Simulation summary

| formula | case | theory | remark | result |
|---|---|---|---|---|
| bare a-Al2O3 | In atom (in C2H6In; bonded to 2 C, and to 2 O of the surface) of reacted InMe3 (split into C2H6In (on O) and CH3 (on Al)), θ = 0.90 nm⁻² | HSE06 ΔSCF on r2SCAN+rVV10 geometries | not checked against measurements; one small patch, and a learned potential made the glass; other products may be lower | core-level In 3d5/2 binding-energy shift (relative to In bonded to 3 C in gaseous InMe3) -0.03 eV |
| In2O3(111) (bixbyite, clean surface) | surface In atom (bonded to 5 O, and to F of the adsorbate; 1.0 Å below the adsorbate-free surface's top heavy atom; one of 2 alike) beside intact adsorbed MoF6, θ = 0.56 nm⁻² | PBEsol ΔSCF on r2SCAN+rVV10 geometries | its lab check passed, but had no case like this; partly dissociated, with a bond stretched by over 18%; at best metastable, as a reacted form is lower; a bond of the surface opens | core-level In 3d5/2 binding-energy shift (relative to the substrate's own line) 0.12 eV |